First-principles data

According to PBEsol on r2SCAN geometries, molybdenum diffusion by exchange with a vacancy in rhodium aluminide (Pm-3m) (substituting for Al, as a complex with a vacant Al site) (remark: not checked against measurements) has a solute–vacancy binding enthalpy at 0 K (positive when the pair is bound) of 0.10 eV.